## Cu3Mg3P4 (P-43m)
PET-OMat-S (machine-learned potential) results
remark: without LO-TO splitting
highest phonon wavenumber at q = 0 (without LO–TO splitting): 351 cm^-1

## Ni5Si (P-62m)
TPSS results
mean density of states in a window of roughly ±0.2 eV centred on EF: 1.234 states/eV per atom